r²SCAN, intrinsic part, bands filled at 300 K predicts that Hf2MoAl3 (P6_3/mmc) has a spin Hall conductivity in r2SCAN of -167 ħ/e S/cm and a spin Hall conductivity in r2SCAN with the spin along its own flow of 55 ħ/e S/cm.